{"compound": "reaction Ni(iPr-amd)2* → Ni(iPr-amd)* + iPr-amd* on Ni/Si-terminated NiSi(111) precovered with 3.9 CH3 per nm²", "system": "1.54 nm² cell, iPr-amd: N,N'-diisopropylacetamidinate", "method": "RPBE//rev-vdW-DF2", "remark": "the surface itself rearranges; the layer rearranges into a higher form than its reference, and a lower one may exist; a lower path may have been missed; any barrier to entering the layer is left out", "ETS − E(gas-phase reactant) [eV]": 3.22}
{"compound": "the reaction Co(CH2CHCH2)(CO)3* → Co(CH2CHCH2)(CO)2* + CO* on Co/Si-terminated CoSi(100) precovered with 6.4 Cl per nm²", "system": "1.56 nm² cell", "method": "RPBE//rev-vdW-DF2", "remark": "the barrier may be too high, as the path starts above the reactants' lowest state; the saddle has no imaginary mode on a rigid slab; the surface itself rearranges; the layer rearranges into a higher form than its reference, and a lower one may exist", "ETS − E(gas-phase reactant) [eV]": 3.26}
{"compound": "reaction Rh(acac)(cod)* → Rh(cyclo[CH2CH2CHCHCH2CHCHCH])(acac)* + H* on Rh(211) precovered with 7.3 CO per nm²", "system": "1.78 nm² cell, acac: acetylacetonate, cod: 1,5-cyclooctadiene", "method": "rev-vdW-DF2", "remark": "this method missed its lab check on clean surfaces' barriers; any barrier to entering the layer is left out", "ETS − E(gas-phase reactant) [eV]": -0.60}
{"compound": "the reaction HCHO* → CH2* + O* on Ir(111) precovered with 2.9 PF3 per nm²", "system": "1.03 nm² cell", "method": "r2SCAN+rVV10//rev-vdW-DF2", "remark": "the same calculation in rev-vdW-DF2 missed its lab check on clean surfaces' barriers; any barrier to entering the layer is left out", "ETS − E(gas-phase reactant) [eV]": -0.23}
{"compound": "the reaction HCOOH* → HCO* + OH* on Mo(110) precovered with 2.3 (EtCp) per nm²", "system": "1.75 nm² cell", "method": "rev-vdW-DF2", "remark": "this method missed its lab check on clean surfaces' barriers; any barrier to entering the layer is left out", "ETS − E(gas-phase reactant) [eV]": -1.12}
{"compound": "splitting of surface-bound SiCl2 into adsorbed SiCl and one chlorine adatom on the silicon-terminated (110) face of Mo3Si precovered with 11.8 oxygen atoms per square nanometer", "system": "simulation cell of 1.35 nm² in the surface plane", "method": "r2SCAN+rVV10//rev-vdW-DF2", "remark": "the same calculation in rev-vdW-DF2 missed its lab check on clean surfaces' barriers; the layer has a lower arrangement that the search missed; the saddle has no imaginary mode on a rigid slab; the surface itself rearranges; the layer rearranges into a higher form than its reference, and a lower one may exist; any barrier to entering the layer is left out", "ETS − E(gas-phase reactant) [eV]": -1.76}
{"compound": "decomposition of surface-bound CH3CH2I to surface-bound CH3CHI and H on Ru(0001) with 5.9 coadsorbed Cl atoms per nm²", "system": "simulation cell of 1.02 nm² in the surface plane", "method": "optB88-vdW//rev-vdW-DF2", "remark": "the same calculation in rev-vdW-DF2 missed its lab check on clean surfaces' barriers; the barrier may be too high, as the path starts above the reactants' lowest state; any barrier to entering the layer is left out", "ETS − E(gas-phase reactant) [eV]": -0.18}
{"compound": "the reaction Si3H8* → SiH3SiH2SiH2* + H* on Si-terminated tetragonal MoSi2(112) precovered with 6.5 Br per nm²", "system": "1.24 nm² cell", "method": "RPBE//rev-vdW-DF2", "remark": "the layer has a lower arrangement that the search missed; the surface itself rearranges; the layer rearranges into a higher form than its reference, and a lower one may exist", "ETS − E(gas-phase reactant) [eV]": 2.11}
{"compound": "reaction Co(iPr-dad)2* → Co(iPr-dad)* + iPr-dad* on Si-terminated CoSi2(111) precovered with 6.1 H per nm²", "system": "1.49 nm² cell, iPr-dad: 1,4-diisopropyl-1,4-diazabutadiene", "method": "rev-vdW-DF2", "remark": "this method missed its lab check on clean surfaces' barriers; a structure isn't fully relaxed; any barrier to entering the layer is left out", "ETS − E(gas-phase reactant) [eV]": -0.16}
{"compound": "surface reaction SiHCl3* → SiCl3* + H* on silicon-terminated NbSi2(10-12) precovered with 7.8 CH3/nm²", "system": "simulation cell of 1.53 nm² in the surface plane", "method": "RPBE//rev-vdW-DF2", "remark": "the surface itself rearranges; the layer rearranges into a higher form than its reference, and a lower one may exist; may include a further rebuilding of the surface; the saddle is mainly another motion than the bond's breaking", "ETS − E(gas-phase reactant) [eV]": 2.15}